ordered NbAs0.25P0.75 in Cm, no. 8, Ge_{As} (site 2 of 2), 1 in 4 by r²SCAN → density of electronic states g(E) within roughly 0.4 eV on either side of the Fermi level 0.347 states/eV per atom